First-principles data

1. SrCa3Ge2 (Pmc2_1, orthorhombic), missing strontium atom (VSr), optimal growth conditions for forming the defect: r²SCAN with HSE06 band edges (remark: further charges may be stable) energy of defect formation with the Fermi level at the gap centre 1.47 eV
2. Tb3WO6(BO3) (P6_3, hexagonal), missing terbium atom (VTb), optimal growth conditions for forming the defect: r²SCAN with HSE06 band edges (remark: further charges may be stable) energy of defect formation with the Fermi level at the gap centre 3.82 eV
3. Mg2AsN3 (Cmc2_1, orthorhombic), missing arsenic atom (VAs), in equilibrium with the competing phases the host would decompose into: r²SCAN with HSE06 band edges (remark: further charges may be stable) energy of defect formation with the Fermi level at the gap centre 5.38 eV
4. Ag2InGaTe4 (I-4, tetragonal), missing tellurium atom (VTe), optimal growth conditions for forming the defect: r²SCAN+rVV10 with HSE06 band edges energy of defect formation with the Fermi level at the gap centre 1.90 eV
5. cerussite (PbCO3) (Pnma), interstitial Pb, in the growth that favours it most: r²SCAN with HSE06 band edges (remark: further charges may be stable) energy of defect formation with the Fermi level at the gap centre 1.96 eV
6. Cd2TeSe (P-4m2, tetragonal), fluorine dopant on a tellurium site (FTe), optimal growth conditions for forming the defect: r²SCAN+rVV10 with HSE06 band edges energy of defect formation with the Fermi level at the gap centre 0.90 eV
7. CaCuSb (P6_3/mmc, hexagonal), tin dopant on an antimony site (SnSb), optimal growth conditions for forming the defect: r²SCAN with HSE06 band edges energy of defect formation with the Fermi level at the gap centre -0.24 eV
8. K2LiInAs2 (Cmce, orthorhombic), magnesium dopant on a lithium site (MgLi), optimal growth conditions for forming the defect: r²SCAN+rVV10 with HSE06 band edges energy of defect formation with the Fermi level at the gap centre 0.09 eV